{"compound": "adatom of silicon on the Al₃Ti(110) surface terminated by aluminum atoms", "system": "silicon coverage of 1.4 nm⁻², most stable position", "method": "rev-vdW-DF2", "remark": "metastable, as a structure with a displaced host atom lies lower", "Si vibrational frequency (lowest of three modes, frozen lattice) [1/cm]": 100, "Si vibrational frequency (second highest of three modes, frozen lattice) [1/cm]": 216, "frozen-host frequency of the hardest of the three vibrational modes of the silicon atom [1/cm]": 257}